In₃P₂As(100) slab (space group C2), film 18.9 angstroms in thickness by PBEsol+D3 -> conduction band minimum below the vacuum level 4.2 eV
Hg₄Se₃S (space group Cm) by DFT-PBEsol -> formation energy per atom -0.2 eV per atom
Mg4Cd4S2AsTe5 (space group C2), far pair by DFT-r2SCAN -> unit-cell parameter a 12.72 Å, lattice parameter b 12.70 Å, lattice parameter c 13.69 Å, shortest As–As distance 7.556 Å
MnAu4Zn3 (space group P4/mmm) by DFT-PBEsol (remark: not the ground state) -> total magnetic moment per atom 0.5 μ_B/atom